substitutional N at the O site in amorphous InGaZnO₄, at an O site originally bonded to Zn at 1.91 Å, In at 2.16 Å, In at 2.16 Å, In at 2.29 Å by r²SCAN (remark: a learned potential made the glass; not checked against measurements, and a related check on crystals missed; one site in one model) => charge-state transition level (+/−) referenced to the VBM 0.40 eV
monoclinic Ga₂O₃, Be-for-Ga substitution, on the 4i site with 4 O neighbours at a mean 1.85 Å by DD-RSH-CAM (remark: the host's gap may be too wide; this method missed its lab check) => charge-state transition level (3+/2+) referenced to the VBM 1.09 eV, charge-state transition level (3+/2+) under the CBM 4.65 eV, acceptor ionization energy (0/−) 2.62 eV, charge-state transition level (0/−) under the CBM 3.12 eV
O_i in a-In-Zn-O (In:Zn = 1:3), at a site where it rests at charge 0 as a peroxide ion, with O bonded to Zn at 1.94 Å, Zn at 2.09 Å, In at 2.42 Å, and O bonded to Zn at 2.01 Å, In at 2.16 Å, Zn at 2.50 Å by HSE (remark: a learned potential made the glass; not checked against measurements, and a related check on crystals missed; one site in one model) => charge-state transition level (0/2−) referenced to the VBM 1.62 eV
ordered Sc₀.₁₂₅Al₀.₈₇₅N (Cm), Mo in an interstitial position, an ordered alloy by r²SCAN with HSE06 band edges (remark: a lower state may be missing; less sure for a partly filled d or f shell; an unsure finite-size correction; a charge may not be stable; the host's gap may be too narrow) => charge-state transition level (5+/4+) referenced to the VBM 0.92 eV, charge-state transition level (5+/4+) under the CBM 4.42 eV, charge-state transition level (4+/3+) referenced to the VBM 0.97 eV, charge-state transition level (4+/3+) under the CBM 4.37 eV
H_ad on free-standing ML 2H-WS₂ by HSE (remark: the same atoms are lower as another defect; such values missed their lab check) => charge-state transition level (+/0) referenced to the VBM 1.27 eV, donor ionization energy (+/0) 1.09 eV, defect level ε(+1/0) with respect to the vacuum level -4.84 eV
wurtzite AlN (P63mc), C on N's site next to a vacancy of Al, in its lowest form at each charge by DD-r²SCAN (remark: the pair may not be bound; its two charges lie on unlike sites or axes; not checked against measurements) => charge-state transition level (2−/3−) referenced to the VBM 3.58 eV, pressure coefficient of the (-2/-3) transition level relative to the valence band maximum 19 meV/GPa, linear pressure coefficient of E_CBM − ε(-2/-3) 24 meV/GPa
normal spinel MgAl₂O₄, B in an interstitial position by r²SCAN with HSE06 band edges (remark: a lower state may be missing; a charge may not be stable; the host's gap may be too narrow) => charge-state transition level (−/2−) referenced to the VBM 6.95 eV, charge-state transition level (−/2−) under the CBM 0.23 eV
ZrO2 (Pca21), interstitial Pd by G0W0@r²SCAN + r²SCAN relaxation energies (remark: a lower state may be missing; less sure for a partly filled d or f shell; the host's gap may be too narrow; not converged with the cell's size; not checked against measurements) => charge-state transition level (2+/+) referenced to the VBM 2.38 eV, charge-state transition level (+/0) referenced to the VBM 2.80 eV
c-Si, pair made of a substitutional Zn impurity and a substitutional As impurity, in its lowest form at each charge by DD-r²SCAN => acceptor ionization energy (0/−) 0.32 eV, pressure coefficient of the (0/-1) transition level relative to the valence band maximum -4 meV/GPa, linear pressure coefficient of E_CBM − ε(0/-1) -13 meV/GPa
2H-WSe₂ (P6₃/mmc), Ag in an interstitial position by HSE (remark: a lower state may be missing; a less sure level; may be too deep; less sure for a partly filled d or f shell; this method missed its lab check) => charge-state transition level (+/0) referenced to the VBM 1.35 eV, donor ionization energy (+/0) 0.16 eV
wurtzite InN (P6₃mc), Zr-for-In substitution by DD-RSH-CAM + a hydrogenic model with r²SCAN's band mass (remark: an unsure finite-size correction; less sure for a partly filled d or f shell; this method missed its lab check) => charge-state transition level (+/0) referenced to the VBM 0.68 eV, donor ionization energy (+/0) 0.00 eV
tetragonal PbTiO₃ (P4mm), Cu-for-Ti substitution by r²SCAN with HSE06 band edges (remark: less sure for a partly filled d or f shell; the host's gap is unsure; this method missed its lab check) => charge-state transition level (−/2−) referenced to the VBM 0.69 eV, charge-state transition level (−/2−) under the CBM 2.37 eV, charge-state transition level (2−/3−) referenced to the VBM 2.08 eV, charge-state transition level (2−/3−) under the CBM 0.97 eV
wurtzite GaN (P63mc), Si on N's site, net spin 1 μB at charge +4 and 0 μB at charge +3, in a metastable form at charge +4 by DD-r²SCAN (remark: it has rearranged away from the named sites; one charge is never the lowest (negative U); the same atoms are lower as another defect; an unsure charge correction) => charge-state transition level (4+/3+) referenced to the VBM 0.91 eV, charge-state transition level (4+/3+) under the CBM 2.78 eV
4H-SiC (P63mc), Mn on Si's site, on the quasi-cubic site of Si, net spin 3 μB at charge 0 and 4 μB at charge -1 by r²SCAN (remark: this method missed its lab check) => acceptor ionization energy (0/−) 1.44 eV, charge-state transition level (0/−) under the CBM 1.16 eV
rhombohedral Bi₂Te₃ (R3̄m), B-for-Te substitution, on the 6c site with 3 Bi + 2 Te neighbours at a mean 3.36 Å by G0W0@r²SCAN + r²SCAN+rVV10 relaxation energies (remark: spin-orbit coupling matters here, and is left out; a charge may not be stable; not converged with the cell's size; not checked against measurements) => charge-state transition level (−/2−) referenced to the VBM 0.69 eV
ordered Hf₀.₅Zr₀.₅O₂ (P1̄), P-for-O substitution, an ordered alloy, on the 2i site with 1 Hf + 2 Zr + 1 O neighbours at a mean 2.20 Å by r²SCAN with HSE06 band edges (remark: the host's gap may be too narrow; this method missed its lab check) => charge-state transition level (3+/+) referenced to the VBM 2.88 eV, charge-state transition level (3+/+) under the CBM 2.49 eV, charge-state transition level (+/−) referenced to the VBM 3.35 eV, charge-state transition level (+/−) under the CBM 2.03 eV